Calculated properties

a Sn adatom on Mo(110) was studied in r2SCAN+rVV10, where its adatom–Mo bond length (shortest) at the lowest-barrier diffusion transition state equals 2.74 angstrom, its transition-state height above the clean surface's topmost atom, for the lowest-barrier hop equals 2.30 angstrom, its Bader charge at the transition state of the lowest-barrier hop equals -0.05 e and its magnitude of the adatom's Hirshfeld spin moment at the transition state of the lowest-barrier hop equals 0.00 μ_B. Within PBEsol, a single Mo adatom on Cu(100) with Mo in a quarter of its top layer (remark: the added element's arrangement is assumed) is found to have a distance to the closest Mo atom at the energetically most favorable site of 2.08 angstrom, an adatom height at the lowest-energy site, relative to the outermost atom of the clean surface of 1.45 angstrom, a Bader charge at the preferred adsorption site of 0.27 e and a size of the adatom's Hirshfeld spin moment at its lowest-energy binding site of 0.08 μ_B.